Simulation summary

- (001) CoWP surface (Pnma), 10.0 Å slab: PBEsol mean distance to the closest neighbouring atom 2.242 angstrom, separation of the film's two opposite outermost atomic planes 8.756 angstrom, shortest interatomic contact 2.148 angstrom
- (100) NaAg₂SbS₄ surface (I-42m), 15.2 Å slab: PBE+D3(BJ) (remark: doubtful: it includes the strain energy of another functional's geometry) surface formation energy 0.52 J/m2
- (11-20) MgSiO₃ surface (R3c), 4.9 Å slab: PBEsol (remark: doubtful: it includes the strain energy of another functional's geometry) surface formation energy 1.42 J/m2
- BN, (10-10) surface slab, thickness: approx. 9 Å: SCAN electron affinity 2.37 eV
- (311) PdAl₂ surface (Fm-3m), 3.6 Å slab: r2SCAN vacuum work function 4.23 eV
- Cd8Zn3HgS2Se10 (P1), Bi substituting for Se (site 4 of 10), 1 in 10: AM05 (remark: doubtful) net μ_spin per cell 0.110 Bohr magnetons, largest local magnetic moment (spin contribution) 0.030 Bohr magnetons
- Al₅PAs₄ (I-4): PBEsol B0 75 GPa
- Al₂Ga₄P₃As₃ (Cm): PBE B0 70 GPa
- (11-20) SnGeSeTe surface (R3m), 19.1 Å slab: PBEsol ionization potential 4.70 eV
- (010) NiCuAl surface (Cm), 5.5 Å slab: PBE surface formation energy 1.58 J/m2
- (111) Cu₂O surface (Pn-3m), 9.8 Å slab: PBEsol mean distance to the closest neighbouring atom 1.829 angstrom, separation of the film's two opposite outermost atomic planes 8.680 angstrom, shortest interatomic contact 1.806 angstrom
- (111) Ge surface, H-terminated 16.6 Å slab: HSEsol calculated bandgap 0.77 eV
- RuCu (R-3m): PBE electronic density of states near the Fermi level (within about 0.2 eV) 1.090 states/eV per atom, mean Fermi velocity ⟨vF⟩ 4.088 10⁵ m/s
- Ta₂WCN₂ (Amm2): PET-MAD-S 1.6 (machine-learned potential) cell volume per atom 10.7 A^3/atom
- InGaS2 (R3m): LDA elastic stiffness coefficient c13 15.31 GPa, elastic stiffness coefficient c33 39.77 GPa, elastic stiffness coefficient c44 11.75 GPa, νH 0.259
- (110) TaNbRu₂ surface (P4/mmm), 8.6 Å slab: PBEsol calculated bandgap 0.00 eV